Crystal & Symmetry & Case & Theory & Remark & Surface energy σ [J m-2] \\
\hline
IrAsTe & P2₁/c, No. 14 & (001)-oriented surface, 15.5 Å thick film & r2SCAN meta-GGA & - & 1.0 \\
CdZn₄S₂Se₃ & R3m, No. 160 & (11-20)-oriented surface, 7.9 Å thick film & optB86b-vdW & doubtful: it includes the strain energy of another functional's geometry & 0.5 \\
CaHSBr & P6₃mc, No. 186 & (11-20)-oriented surface, 8.7 Å thick film & r2SCAN meta-GGA & - & 0.3 \\
Ba₂As & Fm-3m, No. 225 & (110)-oriented surface, 13.6 Å thick film & GGA-PBEsol & - & 0.5 \\